{"formula": "211 MAX phase Zr2AlC", "case": "(11-20) surface, 4.9 Å film", "xc": "GGA-PBEsol", "mean nearest-neighbour distance [Å]": 2.319, "film thickness measured between the outermost atomic centers [Å]": 3.133, "shortest nearest-neighbor distance [Å]": 2.159}
{"formula": "AlSb", "sg": "F-43m", "case": "(110) surface, 13.2 Å film", "xc": "PBEsol+D3(BJ)", "valence band maximum below the vacuum level [eV]": 4.84, "observed": "ionisation energy 5.15 eV (single crystal, (110) face, photoelectric threshold)"}
{"formula": "LiYS2", "sg": "R-3m", "case": "neutral S vacancy, 28-atom cell", "xc": "GGA-PBE", "mean outward NN displacement Δr around the defect [Å]": 0.057, "greatest distance moved by any host atom [Å]": 0.137}
{"formula": "La2ScInO6", "sg": "P21/c", "xc": "GGA-PBE", "cell volume per atom [Å³ per atom]": 14.0}
{"formula": "CuAl", "sg": "P-6m2", "case": "Li on the Cu site, 1 in 18", "xc": "r²SCAN", "substitution energy E_sub [eV]": -0.03}
{"formula": "SiTiN2", "sg": "R-3m", "case": "(11-20) surface, 5.6 Å film", "xc": "SevenNet-l3i5 (machine-learned potential)", "surface formation energy [J/m^2]": 2.00}
{"formula": "CaHfIrZn", "sg": "F-43m", "case": "(110) surface, 9.4 Å film", "xc": "RPBE", "electronic density of states near the Fermi level (within about 0.2 eV) [states/eV per atom]": 0.898}
{"formula": "AgAs2", "sg": "Pnnm", "case": "(001) surface, 6.8 Å film", "xc": "GGA-PBE", "calculated band-gap energy [eV]": 0.00}
{"formula": "BiSb3S3Te3", "case": "neutral S on the Te site (site 1 of 3) in a sheet, 20-atom cell", "xc": "LAK", "calculated widest gap in the density of states around EF [eV]": 1.092, "calculated E_gap (HOMO-LUMO) [eV]": 1.092}
{"formula": "BiS2", "sg": "C2/m", "xc": "GGA-PBEsol", "formation energy [eV/atom]": -0.33}
{"formula": "W2Cr5", "sg": "C2/m", "case": "(110) surface, 4.0 Å film", "xc": "GGA-PBEsol", "remark": "doubtful", "surface formation energy [J/m^2]": 3.42}
{"formula": "Sn2GeSi3N8", "sg": "Imm2", "case": "neutral Si on the Sn site, 28-atom cell", "xc": "HSE06@PBE", "calculated widest gap in the density of states around EF [eV]": 2.726, "calculated E_gap (HOMO-LUMO) [eV]": 2.726}
{"formula": "ordered Sc0.6In0.4N", "sg": "Immm", "case": "(010) surface, 4.5 Å film", "xc": "rev-vdW-DF2", "E_vac − E_CBM [eV]": 2.80}
{"formula": "HfVSe4", "sg": "P2/m", "case": "isolated sheet, 1 layer", "xc": "PET-OMat-S (machine-learned potential)", "remark": "doubtful: it includes the strain energy of another functional's geometry", "formation energy [eV/atom]": -0.96}
{"formula": "VNbO4", "sg": "Imm2", "case": "(100) surface, 8.0 Å film", "xc": "GGA-PBEsol", "vacuum work function [eV]": 4.27}
{"formula": "ordered Cd0.5Zn0.5Se", "sg": "R3m", "case": "(11-20) surface, 8.3 Å film", "xc": "r²SCAN", "E_vac − E_CBM [eV]": 3.98}